formula; space group; case; theory; result
Mg2NTe; P63/mmc; -; r2SCAN meta-GGA; "signed spin polarisation of the current (majority +, minority −) 0.00 %; smallest principal value of the plasma frequency tensor 0.15 eV; largest principal plasma frequency 6.91 eV; resistivity scaling figure of merit ρ0 × λ 17.0 10⁻¹⁶ Ω m²; resistivity–mean free path product along the most favorable axis 11.3 10⁻¹⁶ Ω m²; Fermi velocity (RMS average) 9.85 10⁵ m/s"
(100) Bi2O3 surface; Iba2, #45; -; r²SCAN+rVV10; surface energy per unit area 0.38 J m-2
(102) Ti7La4Pb4O24 surface; P1, #1; -; r2SCAN meta-GGA; surface energy per unit area 1.00 J m-2
Y5Ge6; Cmmm; (151) surface; r2SCAN meta-GGA; surface energy per unit area 0.90 J m-2
SnPt3O8; R-3m, #166; temperature: 300; Boltzmann equation in r²SCAN; "r2SCAN direction-averaged lattice thermal conductivity κL at 300 K 56.6 W/(m K); r2SCAN BTE phonon thermal conductivity κph in the direction of poorest heat conduction at 300 K 51.49 W/(m K); r2SCAN Boltzmann-transport lattice thermal conductivity anisotropy (highest/lowest direction) at 300 K 1.15; mean ratio of phonon line width to phonon frequency at 300 K (DFT-BTE, r2SCAN) 0.33 %; coherence fraction κC/(κP + κC) at 300 K from r2SCAN BTE calculations 0.55 %"
ZnSiSe3; I-42d, #122; -; r²SCAN+rVV10; B0 43 GPa
Ir3Ru2; R-3m, #166; -; r2SCAN meta-GGA; theoretical band gap 0.00 eV
ZnMgO2; Pmc2_1, #26; temperature: 300; Boltzmann equation in r²SCAN; "r2SCAN BTE lattice thermal conductivity at 300 K, averaged over x, y and z 33.16 W/(m K); r2SCAN phonon thermal conductivity κph in the direction of poorest heat conduction at 300 K 28.2 W/(m K); r2SCAN Boltzmann-transport lattice thermal conductivity anisotropy (highest/lowest direction) at 300 K 1.38; mean ratio of phonon line width to phonon frequency at 300 K (DFT-BTE, r2SCAN) 0.83 %; coherence fraction κC/(κP + κC) at 300 K from r2SCAN BTE calculations 0.50 %"
Sc2O; I41/amd; -; r2SCAN meta-GGA; "crystal density 3.77 g/cm³; E_hull (compound itself excluded from the hull) 1 meV per atom; DOS(EF) 0.51 per eV per atom"
Sc4As3S; Cmmm, #65; -; r2SCAN meta-GGA; enthalpy of formation -1.75 eV per atom
GaIn2AsS3; P3m1, #156; -; r2SCAN meta-GGA; theoretical Kane parameter Ep for the transition across the lowest direct bandgap 1.87 eV
CrScS3; P6_322, #182; -; r²SCAN, without spin-orbit coupling, averaged at 300 K, over all directions; average hole effective mass 0.91 m_e
AlTcSc2; Fm-3m, #225; -; r²SCAN+rVV10; V/N 17.8 Å³/atom
(100) V2Nb3Al10Li5N20 surface; P2_1, #4; -; r2SCAN meta-GGA; surface energy per unit area 1.79 J m-2
ZrCu3TeI5; Cm, #8; -; r²SCAN+rVV10; "crystal density 5.57 g/cm³; atomisation energy per atom 3.35 eV per atom"
Zn2Au4Ca; I4/mmm, #139; -; phonons alone in r²SCAN, at 300 K; electron λ_mfp (300 K, r2SCAN) 9.1 nm